When the reaction O-H* + MoCp2H2 → O-MoH(C5H5)2* + H2 (MoCp2H2 = bis(cyclopentadienyl)dihydridomolybdenum) at a full inhibitor layer of (dimethylamino)trimethylsilane (bound by SiMe3(NMe2) + H* → SiC3H9* + C2H7N; 2.8 per nm²), less one molecule per cell, on amorphous SiO₂ film surface with an areal OH density of 4.1/nm² (1.45 nm² supercell) is calculated with HSE06-D3(BJ)//r²SCAN+rVV10 (remark: not checked against measurements; one patch of a glass that a learned potential made; the slab has a lower form), the ΔE, separated reactants → adsorbed products is 0.19 eV and the overall reaction energy, separated reactants to separated products is 0.11 eV.
We ran transition-state theory with Eckart tunneling on PW6B95-D3(BJ)//ωB97X-D3(BJ) on the reaction of Al(CH₃)₃ with CH₃OH to form Al(CH₃O)(CH₃)₂ and CH₄ in the gas phase (remark: the same calculation in ωB97M-V missed its lab check on rates; overstated, as the saddle lies below the reactants) and found that its log10 rate constant (cm3 molecule-1 s-1, 100 °C, high-P limit) is -11.9, its log10 rate constant (cm3 molecule-1 s-1, 200 °C, high-P limit) is -12.3, its log10 rate constant (cm3 molecule-1 s-1, 300 °C, high-P limit) is -12.5 and its log10 rate constant (cm3 molecule-1 s-1, 400 °C, high-P limit) is -12.6.
When Pca2₁ HfO₂ (ε_biax = +1%, (001) film, monodomain, axes: 1 long, 3 along P (P = 0 in fluorite)) is calculated with GGA-PBEsol (remark: not checked against measurements), the C11 is 346 GPa, the C22 is 390 GPa, the C33 is 373 GPa, the C23 is 122 GPa, the C13 is 102 GPa and the C12 is 125 GPa.
When an O atom (bonded to 1 Ga and 3 Zn; 3.97 Å from the defect) at interstitial H (charge -1; as H on metal; nearest metals Zn at 1.8 Å, In at 1.9 Å, Zn at 2.5 Å, In at 3.4 Å and Zn at 3.5 Å) in a-InGaZnO₄ (cooling rate 3 K/ps) is calculated with HSE06 on r²SCAN geometries (remark: such values missed their lab check; a learned potential made the glass; usually not the lowest form at this charge; includes a lasting rearrangement of the glass), the oxygen-17 quadrupolar coupling C_Q is 2.26 MHz.
We ran LAK ΔSCF on r²SCAN geometries on amorphous In-Ga-Zn oxide (In:Ga:Zn = 1:3:2) (defect-free, quenched sample 7) (remark: such values missed their lab check; a learned potential made the glass) and found that its mean O 1s − In 3d core-level binding energy difference minus that of crystalline In₂O₃ is 0.27 eV, its change in mean [BE(O 1s) − BE(Ga 2p)] vs. crystalline β-Ga₂O₃ is -0.11 eV and its mean O 1s − Zn 2p core-level binding energy difference minus that of crystalline ZnO is -0.11 eV.
We ran optB88-vdW//rev-vdW-DF2 on the reaction Ti(CH3CH(CH3)O)4* → Ti(CH3CH(CH3)O)3* + CH3CH(CH3)O* on Si-terminated C49-TiSi2(021) (axes a < c < b) (remark: this method puts whole depositions too far uphill) and found that its energy of reaction with all species adsorbed separately is -0.66 eV.
We ran GGA-PBEsol on layered h-AlN (constrained flat) with 18.8 cat.% Ca and charge-compensating nitrogen vacancies (6.25% of N sites) (σ = 0, single SQS configuration, Al₃₉Ca₉N₄₅) (remark: not checked against measurements) and found that its ΔE vs. wurtzite (B4) is 145.7 meV per formula unit.
We ran r²SCAN+rVV10 on a vacuum-separated ZrO₂ (110) slab containing 8 cation planes and constructed from the non-centrosymmetric orthorhombic structure (space group Pca2_1) (polar axis ∥ c, double-sided H₂O adsorption at 2 per 37 Å² per face) (remark: not checked against measurements) and found that its energy above the monoclinic bulk (space group P21/c), with H₂O referenced to the free molecule at 0 K is 92.1 meV per cation and its energy of the parent bulk crystal relative to the bulk monoclinic (P21/c) phase is 34.8 meV per cation.
When fcc Ir(100) slab with one N adsorbate atom per surface supercell (surface cell area 118 Å²) is calculated with LAK + Boltzmann transport (remark: the same calculation in r2SCAN missed its lab check), the drift-momentum loss fraction 1 − p on electron scattering (specular = 0) is 0.437, the thickness-normalized surface resistivity contribution, Δρ·t per surface, thick film is 3.28 μΩ cm nm, the effective diffuse-scattering area per defect is 20.2 Å² and the defect contribution to resistivity times film thickness, relative to the clean surface and normalized to 1 defect/nm² is 1.52 μΩ cm nm.
We ran transition-state theory on optB88-vdW//r²SCAN+rVV10 on the reaction Hf(OiPr)4 → Hf(OiPr)3* + OiPr* (Hf(OiPr)4 = tetraisopropoxohafnium) at a full inhibitor layer of butanethiol (bound by BuSH → C4H9S* + ½ H2; 5.7 per nm²), less one molecule per cell, on pristine Ru(0001) (lateral cell area 1.57 nm², under 10 Pa of gas) (remark: not checked against measurements; from a constrained structure, not a true saddle; with estimated vibrations) and found that its log10 of the forward rate constant from the adsorbed state (s⁻¹) at 250 °C is -28.1.
When the reaction Al(N(CH3)2)(CH3O)* → Al(N(CH3)2)* + CH3O* on Al-terminated Al3Ta(110) is calculated with r²SCAN+rVV10//rev-vdW-DF2 (remark: the same calculation in rev-vdW-DF2 missed its lab check), the activation energy from the adsorbed reactant is 0.73 eV.
We ran PBEsol ΔSCF on HSE06 geometries on a Zr atom (bonded to 7 O at 2.06 to 2.45 Å; 2.1 Å from the defect's centre; 0.5 Å into the amorphous ZrO2 from the interface) at an O vacancy (charge +2; 0.6 Å into the amorphous ZrO2 from the interface) in a stack of amorphous ZrO₂/amorphous Al₂O₃ heterostructure (remark: atoms' shifts narrowly missed their lab check; one small model of the interface; includes a wider rearrangement of the stack) and found that its Zr 3d core-level shift (CLS) referenced to the same atom in the defect-free cell is 0.74 eV, its initial-state component of the Zr 3d CLS vs. the same atom in the defect-free cell is 0.85 eV and its final-state (screening) contribution to the Zr 3d binding energy shift relative to the same atom in the defect-free structure is -0.11 eV.
When a surface Ga atom (bonded to F and 3 N; 1.6 Å below the surface's top heavy atom; one of 6 alike) of GaN(10-10), with one F on each top Ga and one H on each top N is calculated with PBEsol ΔSCF on r²SCAN+rVV10 geometries (remark: its lab check passed, but had no case like this; its calibration, in a metal, may not carry over), the Ga 2p3/2 binding energy (referenced to the vacuum level, calibrated to one measured line) is 1123.65 eV.
We ran transition-state theory on r²SCAN+rVV10 on TaCl5 adsorbed on a full inhibitor layer of butanethiol (bound by BuSH → C4H9S* + ½ H2; 5.9 per nm²), less one molecule per cell, on bare Mo(110) (1.54 nm² cell, gas at 10 Pa) (remark: not checked against measurements; the adsorbed precursor is ionized, so this holds only at about one per cell; with estimated vibrations) and found that its common logarithm of the fraction of sites occupied by the intact molecule at equilibrium at 400 °C, disregarding reactions is -8.0.
When an In atom (bonded to 4 O and 1 H; to 5 O without the defect; 2.04 Å from the defect) at an O vacancy holding one H (charge +1; as H on metal; the missing O was bonded to 2 In and 1 Zn; nearest metals In at 1.9 Å, In at 2.2 Å, Zn at 3.0 Å, Ga at 3.2 Å and In at 3.7 Å) in amorphous In-Ga-Zn-O (In:Ga:Zn = 3:1:1) is calculated with LAK on r²SCAN geometries (remark: such values missed their lab check, which had only other elements; a learned potential made the glass; includes a lasting rearrangement of the glass), the C_Q(¹¹⁵In) is 224 MHz.
We ran G0W0@r²SCAN + r²SCAN+rVV10 relaxation energies on a ruthenium interstitial defect in cubic zinc telluride (remark: a lower state may be missing; spin-orbit coupling matters here, and is left out; less sure for a partly filled d or f shell; not converged with the cell's size; not checked against measurements) and found that its (+2/+1) CTL above the VBM is 0.61 eV.
When a Hf atom (in C12H30HfN3; bonded to 3 N, and to Si of the surface) of the adsorbed product of the step Si-H* + Hf(NEt2)4 → Si-Hf(NEt2)3* + HNEt2 on Si(100)-(2×1) with the dangling bond of every dimer atom saturated by one H (surface coverage 0.85 nm⁻²) is calculated with PBEsol ΔSCF on r²SCAN+rVV10 geometries (remark: not checked against measurements; the product may have lower forms; less sure for a transition metal in a compound), the core-level Hf 4f7/2 binding-energy shift (relative to Hf bonded to 4 N in gaseous Hf(NEt2)4) is 0.03 eV.
We ran RPBE + defect scattering theory on AuAl (P21/m) (cell with β = 92°) (remark: not checked against measurements; this defect holds the excess only below a site fraction of about 4e-05 at 400 °C) and found that its dilute-limit residual resistivity per atomic percent excess Al, compensated by an Au vacancy on the 2e Au site with nearest-neighbor Al at 2.59 Å is 14.4 μΩ·cm.
We ran r²SCAN+rVV10 on the reaction HfH* + F* + H2(g) → HfH2* + HF(g) at a top Hf atom (originally bonded to already come out onto the surface, 6.3 Å from its site, and has 6 F) on fluorinated (1̄11)-oriented slab of monoclinic HfO₂ with 18.3 × 10¹⁴ fluorine atoms per cm² (after surface restructuring, in a cell of 1.31 nm²) (remark: not checked against measurements; the surface has many rebuilt forms, and lower ones may exist; the surface is metastable, as it has a lower form) and found that its reaction energy of the ligand's uptake is 2.20 eV.
We ran harmonic transition-state theory on optB88-vdW//rev-vdW-DF2 on breakdown of CFC(O)CCO already adsorbed on copper (111) into CFCO* and CCO* (remark: the same calculation in rev-vdW-DF2 missed its lab check on barriers) and found that its log10(k1/s⁻¹), forward step, T = 200 °C is 7.3, its log10(k1/s⁻¹), forward step, T = 300 °C is 8.3, its log10(k1/s⁻¹), forward step, T = 400 °C is 9.1 and its log10 of the backward rate constant in site⁻¹ s⁻¹ at 300 °C and unit coverages is 9.0.
When a substitutional tantalum impurity at the titanium site in tetragonal lead titanate is calculated with r²SCAN with HSE06 band edges (remark: such peaks were too low in GaN; this method missed its lab check on levels), the luminescence band maximum for radiative capture of a hole by the defect with charge 0 is 2.33 eV.
We ran optB88-vdW//r²SCAN+rVV10 on the reaction O-H* + SiMe3(OMe) → O-SiMe3* + MeOH (SiMe3(OMe) = methoxytrimethylsilane) on amorphous Al₂O₃ film surface with an areal OH density of 7.2/nm² (1.11 nm² supercell) (remark: not checked against measurements; one patch of a glass that a learned potential made; the slab has a lower form) and found that its ΔE, separated reactants → adsorbed products is -0.70 eV, its overall reaction energy, separated reactants to separated products is 0.12 eV, its ΔE, separated reactants → separated products, annealed surface is 0.02 eV and its ΔE_des (gaseous product) is 0.82 eV.
We ran r²SCAN + spin-orbit coupling on Zr₅AgPb₃ (P6₃/mcm) (geometry optimized at the r²SCAN level) and found that its a-axis ρ₀λ figure of merit in the constant-mean-free-path approximation is 45.4 ×10⁻¹⁶ Ω m², its product of bulk resistivity and electron mean free path for current along c, with constant mean free path is 10.8 ×10⁻¹⁶ Ω m² and its resistivity times electron mean free path (same λ for all states, from the directional mean of the conductivity) is 22.0 ×10⁻¹⁶ Ω m².
When W(100) with one W atom 4.6 Å below the surface replaced by C (C displaced from the lattice site after relaxation) is calculated with RPBE on rescaled rev-vdW-DF2 geometries (remark: the same calculation in rev-vdW-DF2 missed its lab check on pure metals), the substitutional defect formation energy (μ_C from gaseous CH₄ minus 2 H₂, μ_W from bulk solid W) is 4.39 eV.
When the HF + GeH(OH)₂(SiH₃) reaction yielding H₂ + GeF(OH)₂(SiH₃) in water (purely implicit solvation in pure water, undissociated molecules at 1 M) is calculated with DLPNO-CCSD(T)/CBS//B3LYP-D4 plus ωB97M-V/SMD solvation (remark: checked against only a few measurements; the continuum hydrates HF too weakly), the Gibbs free energy change for the reaction at 25 °C is -50.6 kJ mol⁻¹.
When a hydrogen interstitial defect in dysprosium oxide (Dy₂O₃) (Ia3̄) is calculated with r²SCAN, the hydrogen Bader net charge at a total defect charge of +1 is 0.57 e and the hydrogen Bader net charge at a total defect charge of -1 is -0.65 e.
We ran PBE0-D3(BJ)//ωB97X-D3(BJ) on the dissociation of gaseous Zr(OH)₃ into Zr(OH)₂ and OH (remark: not checked against measurements; a ground state's spin is unsure) and found that its energy required to break the bond at T = 0 K is 5.55 eV.
We ran HSE06 (relaxed in HSE06) on Cl interstitial in amorphous In-Ga-Zn-O (In:Ga:Zn = 1:1:2) (at a site where it rests at charge -1 as a chloride ion, with Cl bonded to In at 2.59 Å, Zn at 2.71 Å, In at 2.90 Å, Fermi level at the conduction band minimum, against ½Cl2) (remark: a learned potential made the glass; not checked against measurements; one site in one model) and found that its energy of formation for charge state -1 is -1.27 eV.
When the gas-phase dissociative ionization e⁻ + SbHMe2 → SbHMe + CH3⁺ + 2 e⁻ is calculated with PBE0-D3(BJ)//ωB97X-D3(BJ) (remark: not checked against measurements), the thermochemical onset at 0 K is 12.40 eV.
When the gas-phase dissociative electron attachment e⁻ + SeH(NMe2) → Se(NMe2) + H⁻ is calculated with r²SCAN-D4//ωB97X-D3(BJ) (remark: not checked against measurements), the thermochemical onset at 0 K is 1.93 eV.
When an O atom (bonded to 2 In and 2 Zn; 2.64 Å from the defect) at interstitial H (charge +1; as a hydroxyl; nearest metals Zn at 2.5 Å, In at 2.6 Å, Ga at 2.7 Å, In at 2.8 Å and Zn at 2.9 Å) in amorphous In-Ga-Zn-O (In:Ga:Zn = 1:1:4) is calculated with r²SCAN (remark: such values missed their lab check; a learned potential made the glass), the oxygen-17 quadrupolar coupling C_Q is 3.72 MHz and the quadrupolar asymmetry parameter ηQ is 0.74.
We ran RPBE//PBE0-D3(BJ) on the gas-phase reaction CH3NHCHCH2 → CH2CHNH + CH3 and found that its enthalpy of reaction at 298 K is 258.2 kJ mol⁻¹.